PBEsol+DMFT gives NbPd3Pt5 (space group Imm2) a largest lasting moment of a d shell in the paramagnet of 0.050 μB, a largest instantaneous moment of a d shell of 1.704 μB and a mass enhancement of the quasiparticles of 1.031.
PBEsol+DMFT gives Mg$_2$MoInO$_6$ (space group R3) (+2% biaxial strain parallel to (0001), zero out-of-plane strain) a largest lasting moment of a d shell in the paramagnet of 0.833 μB and a largest instantaneous moment of a d shell of 1.635 μB.
PBEsol+DMFT gives Y2ScNi9 (space group R-3m) a largest lasting moment of a d shell in the paramagnet of 0.132 μB, a largest instantaneous moment of a d shell of 1.017 μB and a mass enhancement of the quasiparticles of 1.539.
PBEsol+DMFT predicts that Mn$_2$Cr$_3$GaS$_8$ (space group R$\bar{3}$m) (remark: not the ground state) has a largest lasting moment of a d shell in the paramagnet of 4.366 μB and a largest instantaneous moment of a d shell of 4.427 μB.
PBEsol+DMFT gives orthorhombic SrCuO$_2$ (-1.2% [001] uniaxial strain) a largest lasting moment of a d shell in the paramagnet of 0.795 μB and a largest instantaneous moment of a d shell of 0.922 μB.
PBEsol+DMFT predicts that Zr$_5$Mn$_4$Ru (space group P4/mmm) (in the Nb$_5$Mn$_4$Ru lattice) has a largest lasting moment of a d shell in the paramagnet of 0.469 μB, a largest instantaneous moment of a d shell of 1.905 μB and a mass enhancement of the quasiparticles of 1.372.
PBEsol+DMFT predicts that Ti$_6$CoS$_2$ (space group P$\bar{6}$2m) has a largest lasting moment of a d shell in the paramagnet of 0.155 μB, a largest instantaneous moment of a d shell of 1.629 μB and a mass enhancement of the quasiparticles of 1.217.
PBEsol+DMFT predicts that C18H16Cl2N4Pd (space group P-1) (at 0.5 GPa) has a largest lasting moment of a d shell in the paramagnet of 0.105 μB and a largest instantaneous moment of a d shell of 0.823 μB.
PBEsol+DMFT predicts that inverse Heusler Mn2CoAl (space group F-43m) (+1.8% shear strain between [110] and [001]) has a largest lasting moment of a d shell in the paramagnet of 2.377 μB and a largest instantaneous moment of a d shell of 2.845 μB.
PBEsol+DMFT predicts that Cs$_2$NbBr$_4$I$_2$ (space group I4/mmm) (in the Rb$_2$NbBr$_4$I$_2$ lattice) has a largest lasting moment of a d shell in the paramagnet of 0.957 μB and a largest instantaneous moment of a d shell of 1.700 μB.
PBEsol+DMFT predicts that Ir3Fe3Pd (space group Cmcm) (at 9 GPa) has a largest lasting moment of a d shell in the paramagnet of 2.171 μB and a largest instantaneous moment of a d shell of 2.554 μB.
PBEsol+DMFT predicts that Fe3Al2Si (space group P-3m1) has a largest lasting moment of a d shell in the paramagnet of 0.308 μB, a largest instantaneous moment of a d shell of 1.636 μB and a mass enhancement of the quasiparticles of 1.443.
PBEsol+DMFT predicts that CuNi$_5$Zn$_2$ (space group I4/mmm) (in the CuNi$_5$Al$_2$ lattice) has a largest lasting moment of a d shell in the paramagnet of 0.269 μB, a largest instantaneous moment of a d shell of 0.998 μB and a mass enhancement of the quasiparticles of 1.866.
PBEsol+DMFT predicts that Heusler LuNi$_2$Sn has a largest lasting moment of a d shell in the paramagnet of 0.089 μB, a largest instantaneous moment of a d shell of 0.971 μB and a mass enhancement of the quasiparticles of 1.306.
PBEsol+DMFT gives ordered Hf$_{0.5}$Zr$_{0.5}$TiAs (space group Cmmm) a largest lasting moment of a d shell in the paramagnet of 0.193 μB, a largest instantaneous moment of a d shell of 1.638 μB and a mass enhancement of the quasiparticles of 1.173.
PBEsol+DMFT gives Cs$_2$TlCrF$_6$ (space group Fm$\bar{3}$m) a largest lasting moment of a d shell in the paramagnet of 2.934 μB and a largest instantaneous moment of a d shell of 3.020 μB.
PBEsol+DMFT gives RhCo4 (space group I4/m) a largest lasting moment of a d shell in the paramagnet of 0.708 μB, a largest instantaneous moment of a d shell of 1.623 μB and a mass enhancement of the quasiparticles of 2.083.
PBEsol+DMFT gives FeBiO$_4$ (space group I4$_1$/a) (at a pressure of 3 GPa) a largest lasting moment of a d shell in the paramagnet of 3.152 μB and a largest instantaneous moment of a d shell of 3.415 μB.
PBEsol+DMFT predicts that MnFeSi$_2$ (space group P4/mmm) has a largest lasting moment of a d shell in the paramagnet of 0.321 μB, a largest instantaneous moment of a d shell of 1.787 μB and a mass enhancement of the quasiparticles of 1.346.
PBEsol+DMFT predicts that Zn9Ni2Au (space group P4/mmm) has a largest lasting moment of a d shell in the paramagnet of 0.040 μB, a largest instantaneous moment of a d shell of 0.871 μB and a mass enhancement of the quasiparticles of 1.084.
PBEsol+DMFT gives Fe$_4$Co$_3$PdB$_4$ (space group Amm2) (strained +3.6% in shear between [100] and [010]) a largest lasting moment of a d shell in the paramagnet of 1.033 μB, a largest instantaneous moment of a d shell of 1.999 μB and a mass enhancement of the quasiparticles of 2.067.
PBEsol+DMFT gives TiNbCo$_4$ (space group P4$_1$22) a largest lasting moment of a d shell in the paramagnet of 0.299 μB, a largest instantaneous moment of a d shell of 1.768 μB and a mass enhancement of the quasiparticles of 1.457.
PBEsol+DMFT gives Ti$_2$TaVN$_2$ (space group P4mm) (-1.5% equibiaxial strain in (100)) a largest lasting moment of a d shell in the paramagnet of 0.214 μB, a largest instantaneous moment of a d shell of 1.819 μB and a mass enhancement of the quasiparticles of 1.202.
PBEsol+DMFT gives MnWSe$_4$ (space group P2/c) a largest lasting moment of a d shell in the paramagnet of 1.952 μB, a largest instantaneous moment of a d shell of 2.596 μB and a mass enhancement of the quasiparticles of 3.550.
PBEsol+DMFT gives YFe$_2$Ge$_2$ (space group I4/mmm) (+2.25% biaxial strain parallel to (001), zero out-of-plane strain) a largest lasting moment of a d shell in the paramagnet of 0.612 μB, a largest instantaneous moment of a d shell of 1.842 μB and a mass enhancement of the quasiparticles of 1.665.
PBEsol+DMFT gives Cr$_3$Co (space group Pm$\bar{3}$n) (in the Cr$_3$Pd lattice) a largest lasting moment of a d shell in the paramagnet of 0.561 μB, a largest instantaneous moment of a d shell of 2.147 μB and a mass enhancement of the quasiparticles of 1.679.
PBEsol+DMFT gives RuNi$_8$ (space group I4/mmm) a largest lasting moment of a d shell in the paramagnet of 0.442 μB, a largest instantaneous moment of a d shell of 1.581 μB and a mass enhancement of the quasiparticles of 1.853.
PBEsol+DMFT predicts that Ta$_4$CrFe$_3$ (space group I4/mmm) has a largest lasting moment of a d shell in the paramagnet of 0.771 μB, a largest instantaneous moment of a d shell of 1.817 μB and a mass enhancement of the quasiparticles of 1.797.
PBEsol+DMFT gives V$_5$RhIn$_2$ (space group P$\bar{4}$m2) a largest lasting moment of a d shell in the paramagnet of 0.366 μB, a largest instantaneous moment of a d shell of 2.001 μB and a mass enhancement of the quasiparticles of 1.386.
PBEsol+DMFT gives RhAg$_3$Pd$_2$ (space group P4/mmm) a largest lasting moment of a d shell in the paramagnet of 0.420 μB, a largest instantaneous moment of a d shell of 1.277 μB and a mass enhancement of the quasiparticles of 1.422.
PBEsol+DMFT gives Ti$_2$Se (space group P6$_3$/mmc) a largest lasting moment of a d shell in the paramagnet of 0.137 μB, a largest instantaneous moment of a d shell of 1.632 μB and a mass enhancement of the quasiparticles of 1.219.
PBEsol+DMFT predicts that FeCoF$_6$ (space group R$\bar{3}$) has a largest lasting moment of a d shell in the paramagnet of 4.782 μB and a largest instantaneous moment of a d shell of 4.803 μB.